At the r2SCAN on r2SCAN+rVV10 geometries level, a surface Ti atom (bonded to 6 O; 1.5 Å below the adsorbate-free surface's top heavy atom) beside intact adsorbed Si(nPr)Cl3 on (001)-oriented anatase TiO2 after surface hydroxylation (4.7 × 10¹⁴ terminal OH groups/cm²) (coverage 0.78 × 10¹⁴ cm⁻²) (remark: the real surface's full reconstruction is left out) shows a ground-state q_Bader(Ti) of 2.34 e.